Calculated properties

When Cu2CdSnSe2Te2 (Fmm2) is calculated with DFT (LDA), the cell volume per atom is 26.5 Å^3/atom.